Task: estimate the HSE06 on r2SCAN geometries result for an In atom (bonded to 5 O at 2.02 to 2.27 Å) in amorphous InGaO_x (In/Ga = 3/1) (quenched structure 5, no defects) (remark: such values missed their lab check, which had only other elements; a learned potential made the glass).
Answer: ¹¹⁵In nuclear quadrupole coupling constant (C_Q) -156 MHz

Q: What does r2SCAN give for an In atom (bonded to 6 O; 2.56 Å from the defect) at interstitial H (charge -1; as a hydroxyl; nearest metals In at 2.6 Å, In at 2.7 Å, In at 2.8 Å, Zn at 3.2 Å and In at 3.2 Å) in a-In–Ga–Zn–O with cation ratio In:Ga:Zn = 4:1:1 (remark: such values missed their lab check, which had only other elements; a learned potential made the glass; it may ionize in a larger cell; metals trap two of the electrons, and in HSE06 such forms are almost never as stable as charge +1)?
A: The ¹¹⁵In nuclear quadrupole coupling constant (C_Q) is -156 MHz and the asymmetry ηQ of the quadrupole coupling tensor is 0.50.

Task: estimate the r2SCAN result for an In atom (bonded to 5 O at 2.07 to 2.38 Å) in amorphous In2O3 (quenched structure 5, no defects) (remark: such values missed their lab check, which had only other elements; a learned potential made the glass).
Answer: ¹¹⁵In nuclear quadrupole coupling constant (C_Q) 286 MHz and asymmetry ηQ of the quadrupole coupling tensor 0.80

Task: estimate the HSE06 on r2SCAN geometries result for an In atom (bonded to 6 O at 2.14 to 2.28 Å) in a-In–Ga–Zn–O with cation ratio In:Ga:Zn = 3:2:1 (quenched structure 6, no defects) (remark: such values missed their lab check, which had only other elements; a learned potential made the glass).
Answer: ¹¹⁵In nuclear quadrupole coupling constant (C_Q) 168 MHz

Q: What does HSE06 on r2SCAN geometries give for an In atom (bonded to 5 O; to 6 O without the defect; 3.93 Å from the defect) at an O vacancy holding two H (charge 0; as two H on metals; the missing O was bonded to 2 In and 2 Ga; nearest metals In at 1.9 Å, Ga at 2.1 Å, In at 2.1 Å, Ga at 2.9 Å and Ga at 3.4 Å) in amorphous InGaO_x (In/Ga = 2/1) (remark: such values missed their lab check, which had only other elements; a learned potential made the glass; includes a lasting rearrangement of the glass)?
A: The ¹¹⁵In nuclear quadrupole coupling constant (C_Q) is 257 MHz.

Task: estimate the HSE06 on r2SCAN geometries result for an In atom (neighbours O at 2.02, 2.08, 2.14 and 2.27 Å; nearest metal In at 3.11 Å; 3.53 Å from the defect) at an O vacancy (charge +2; the missing O was bonded to 2 In and 2 Zn; nearest metals In at 2.0 Å, In at 2.2 Å, Zn at 2.6 Å, Zn at 2.9 Å and Zn at 3.1 Å) in a-In–Ga–Zn–O with cation ratio In:Ga:Zn = 3:1:1 (remark: such values missed their lab check, which had only other elements; a learned potential made the glass; includes a lasting rearrangement of the glass; the sign means little, as η is near 1).
Answer: ¹¹⁵In nuclear quadrupole coupling constant (C_Q) -372 MHz and asymmetry ηQ of the quadrupole coupling tensor 0.93

Task: estimate the LAK on r2SCAN geometries result for an In atom (bonded to 5 O; 3.81 Å from the defect) at an O vacancy (charge 0; the missing O was bonded to 2 In and 2 Ga; nearest metals Ga at 1.0 Å, Ga at 2.2 Å, In at 2.2 Å, In at 2.8 Å and Ga at 3.2 Å) in amorphous In-Ga oxide (In:Ga = 1:5) (remark: such values missed their lab check, which had only other elements; a learned potential made the glass).
Answer: ¹¹⁵In nuclear quadrupole coupling constant (C_Q) 156 MHz

Task: estimate the LAK on r2SCAN geometries result for an In atom (bonded to 5 O; 3.65 Å from the defect) at an O vacancy with one H 2.3 Å away (charge -1; as H on metal; the missing O was bonded to 1 In and 2 Ga; the metals nearest to the vacant site are Ga at 1.7 Å, In at 1.7 Å, Ga at 2.2 Å, Zn at 3.2 Å and In at 3.2 Å) in a-In–Ga–Zn–O with cation ratio In:Ga:Zn = 2:1:1 (remark: such values missed their lab check, which had only other elements; a learned potential made the glass; it may ionize in a larger cell; metals trap two of the electrons, and in HSE06 such forms are almost never as stable as charge +1).
Answer: ¹¹⁵In nuclear quadrupole coupling constant (C_Q) -337 MHz

Q: What does LAK on r2SCAN geometries give for an In atom (bonded to 6 O; 3.99 Å from the defect) at interstitial H (charge -1; as a hydroxyl; nearest metals Zn at 2.5 Å, Zn at 2.5 Å, In at 2.6 Å, In at 2.9 Å and In at 3.1 Å) in amorphous In-Zn oxide (In:Zn = 1:1) (remark: such values missed their lab check, which had only other elements; a learned potential made the glass; it may ionize in a larger cell; metals trap two of the electrons, and in HSE06 such forms are almost never as stable as charge +1; includes a lasting rearrangement of the glass)?
A: The ¹¹⁵In nuclear quadrupole coupling constant (C_Q) is 206 MHz.

Q: What does HSE06 on r2SCAN geometries give for an In atom (bonded to 6 O at 2.10 to 2.44 Å) in a-In–Ga–Zn–O with cation ratio In:Ga:Zn = 10:1:1 (quenched structure 7, no defects) (remark: such values missed their lab check, which had only other elements; a learned potential made the glass; the sign means little, as η is near 1)?
A: The ¹¹⁵In nuclear quadrupole coupling constant (C_Q) is 146 MHz.

Task: estimate the r2SCAN result for an In atom (bonded to 6 O at 2.09 to 2.36 Å) in amorphous InGaO_x (In/Ga = 1/2) (quenched structure 8, no defects) (remark: such values missed their lab check, which had only other elements; a learned potential made the glass).
Answer: ¹¹⁵In nuclear quadrupole coupling constant (C_Q) -180 MHz and asymmetry ηQ of the quadrupole coupling tensor 0.54

Q: What does HSE06 on r2SCAN geometries give for an In atom (with a share of the trapped electrons; neighbours O at 2.08, 2.11 and 2.18 Å; nearest metal Ga at 2.71 Å; 1.66 Å from the defect) at an O vacancy (charge 0; the missing O was bonded to 2 In and 1 Ga; nearest metals Ga at 1.5 Å, In at 1.7 Å, In at 2.5 Å, Ga at 2.8 Å and Zn at 3.1 Å) in a-In–Ga–Zn–O with cation ratio In:Ga:Zn = 2:3:1 (remark: such values missed their lab check, which had only other elements; a learned potential made the glass)?
A: The ¹¹⁵In nuclear quadrupole coupling constant (C_Q) is -407 MHz and the asymmetry ηQ of the quadrupole coupling tensor is 0.34.

Task: estimate the LAK on r2SCAN geometries result for an In atom (bonded to 5 O; to 6 O without the defect; 2.62 Å from the defect) at interstitial H (charge -1; as a hydroxyl; nearest metals In at 2.6 Å, In at 2.6 Å, In at 2.6 Å, Ga at 2.7 Å and Zn at 2.9 Å) in amorphous In-Ga-Zn oxide (In:Ga:Zn = 5:1:6) (remark: such values missed their lab check, which had only other elements; a learned potential made the glass; it may ionize in a larger cell; metals trap two of the electrons, and in HSE06 such forms are almost never as stable as charge +1; includes a lasting rearrangement of the glass).
Answer: ¹¹⁵In nuclear quadrupole coupling constant (C_Q) -212 MHz

Q: What does HSE06 on r2SCAN geometries give for an In atom (bonded to 6 O; 3.65 Å from the defect) at interstitial H (charge -1; as a hydroxyl; nearest metals Zn at 2.3 Å, Zn at 2.5 Å, In at 2.6 Å, In at 2.6 Å and In at 2.8 Å) in amorphous InZnO_x (In/Zn = 1/2) (remark: such values missed their lab check, which had only other elements; a learned potential made the glass; it may ionize in a larger cell; metals trap two of the electrons, and in HSE06 such forms are almost never as stable as charge +1; includes a lasting rearrangement of the glass)?
A: The ¹¹⁵In nuclear quadrupole coupling constant (C_Q) is 108 MHz.

Q: What does LAK on r2SCAN geometries give for an In atom (bonded to 6 O; 2.64 Å from the defect) at an O vacancy holding two H (charge +2; as one H on metal and a hydroxyl; the missing O was bonded to 1 In, 1 Ga and 1 Zn; nearest metals Zn at 1.9 Å, Ga at 2.1 Å, In at 2.9 Å, Ga at 3.3 Å and Ga at 3.3 Å) in a-In–Ga–Zn–O with cation ratio In:Ga:Zn = 1:2:1 (remark: such values missed their lab check, which had only other elements; a learned potential made the glass)?
A: The ¹¹⁵In nuclear quadrupole coupling constant (C_Q) is 205 MHz.

Task: estimate the r2SCAN result for an In atom (bonded to 5 O; 3.96 Å from the defect) at an O vacancy (charge 0; the missing O was bonded to 3 In and 1 Zn; nearest metals In at 2.1 Å, Zn at 2.1 Å, In at 2.1 Å, In at 2.4 Å and In at 3.8 Å) in amorphous In-Zn oxide (In:Zn = 5:1) (remark: such values missed their lab check, which had only other elements; a learned potential made the glass; it may ionize in a larger cell).
Answer: ¹¹⁵In nuclear quadrupole coupling constant (C_Q) -204 MHz and asymmetry ηQ of the quadrupole coupling tensor 0.78

Task: estimate the LAK on r2SCAN geometries result for an In atom (neighbours O at 2.03, 2.10 and 2.14 Å; H at 1.74 Å; nearest metal Zn at 3.25 Å; 1.74 Å from the defect) at an O vacancy holding one H (charge -1; as H on metal; the missing O was bonded to 3 In; nearest metals In at 1.8 Å, In at 2.1 Å, In at 2.7 Å, In at 3.5 Å and In at 3.6 Å) in amorphous InZnO_x (In/Zn = 2/1) (remark: such values missed their lab check, which had only other elements; a learned potential made the glass; it may ionize in a larger cell; metals trap two of the electrons, and in HSE06 such forms are almost never as stable as charge +1).
Answer: ¹¹⁵In nuclear quadrupole coupling constant (C_Q) -327 MHz and asymmetry ηQ of the quadrupole coupling tensor 0.27

Task: estimate the HSE06 on r2SCAN geometries result for an In atom (bonded to 6 O; 3.78 Å from the defect) at an O vacancy (charge 0; the missing O was bonded to 1 Ga and 3 Zn; nearest metals Ga at 1.6 Å, Zn at 1.7 Å, Zn at 1.9 Å, Zn at 2.4 Å and Zn at 3.4 Å) in a-In–Ga–Zn–O with cation ratio In:Ga:Zn = 2:1:3 (remark: such values missed their lab check, which had only other elements; a learned potential made the glass).
Answer: ¹¹⁵In nuclear quadrupole coupling constant (C_Q) -344 MHz

Q: What does HSE06 on r2SCAN geometries give for an In atom (bonded to 6 O at 2.06 to 2.39 Å) in a-InGaZnO4 obtained at a quenching rate of 3 K ps⁻¹ (quenched structure 6, no defects) (remark: such values missed their lab check, which had only other elements; a learned potential made the glass)?
A: The ¹¹⁵In nuclear quadrupole coupling constant (C_Q) is 249 MHz.

Q: What does HSE06 on r2SCAN geometries give for an In atom (bonded to 6 O; 3.95 Å from the defect) at an O vacancy holding one H (charge +1; as H on metal; the missing O was bonded to 3 Ga; nearest metals Ga at 1.7 Å, Ga at 1.9 Å, Ga at 2.4 Å, Ga at 3.6 Å and Ga at 3.8 Å) in a-In–Ga–Zn–O with cation ratio In:Ga:Zn = 1:4:1 (remark: such values missed their lab check, which had only other elements; a learned potential made the glass)?
A: The ¹¹⁵In nuclear quadrupole coupling constant (C_Q) is 205 MHz.

Task: estimate the HSE06 on r2SCAN geometries result for an In atom (neighbours O at 2.05, 2.06, 2.08, 2.21 and 2.35 Å; nearest metal In at 3.01 Å; 2.61 Å from the defect) at interstitial H (charge +1; as a hydroxyl; nearest metals In at 2.6 Å, In at 2.6 Å, In at 3.0 Å, In at 3.4 Å and In at 3.4 Å) in amorphous InGaO_x (In/Ga = 1/1) (remark: such values missed their lab check, which had only other elements; a learned potential made the glass).
Answer: ¹¹⁵In nuclear quadrupole coupling constant (C_Q) 320 MHz and asymmetry ηQ of the quadrupole coupling tensor 0.61

Q: What does HSE06 on r2SCAN geometries give for an In atom (bonded to 6 O; 3.94 Å from the defect) at an O vacancy (charge 0; the missing O was bonded to 2 In and 2 Zn; nearest metals Zn at 1.5 Å, In at 1.9 Å, In at 2.0 Å, Zn at 2.9 Å and Zn at 3.5 Å) in a-In–Ga–Zn–O with cation ratio In:Ga:Zn = 5:1:3 (remark: such values missed their lab check, which had only other elements; a learned potential made the glass; the structure isn't a minimum in HSE06)?
A: The ¹¹⁵In nuclear quadrupole coupling constant (C_Q) is -157 MHz.

Q: What does LAK on r2SCAN geometries give for an In atom (bonded to 5 O; to 6 O without the defect; 2.73 Å from the defect) at an O vacancy (charge +2; the missing O was bonded to 2 In, 1 Ga and 1 Zn; nearest metals Ga at 1.6 Å, Zn at 1.9 Å, In at 2.5 Å, In at 2.7 Å and In at 3.3 Å) in a-In–Ga–Zn–O with cation ratio In:Ga:Zn = 2:1:2 (remark: such values missed their lab check, which had only other elements; a learned potential made the glass; includes a lasting rearrangement of the glass)?
A: The ¹¹⁵In nuclear quadrupole coupling constant (C_Q) is -177 MHz.

Task: estimate the r2SCAN result for an In atom (with a share of the trapped electrons; neighbours O at 2.05, 2.16, 2.20, 2.31 and 2.42 Å; nearest metal Zn at 2.98 Å; 2.14 Å from the defect) at an O vacancy with one H 3.4 Å away (charge -1; as H on metal; the missing O was bonded to 1 In, 1 Ga and 2 Zn; the metals nearest to the vacant site are In at 1.4 Å, In at 2.1 Å, In at 2.1 Å, Zn at 3.0 Å and Ga at 3.4 Å) in amorphous In-Ga-Zn oxide (In:Ga:Zn = 4:2:3) (remark: such values missed their lab check, which had only other elements; a learned potential made the glass; metals trap two of the electrons, and in HSE06 such forms are almost never as stable as charge +1).
Answer: ¹¹⁵In nuclear quadrupole coupling constant (C_Q) -213 MHz and asymmetry ηQ of the quadrupole coupling tensor 0.36